DFT results

* H-terminated Si(001)-(2×1), band of the bend of SiH bonded to three Si (2 modes per cell) at the reacting site before the step BH3(g) + H* → BH2* + H2(g) (at a surface Ge atom next to Si), slab model with a cell area of 2.4 nm²: r²SCAN+rVV10 (remark: not checked against measurements; this method's intensities are noisy on Si and Ge, and weak ones by twofold or more) IR intensity per cell with the field normal to the surface 0.2 km/mol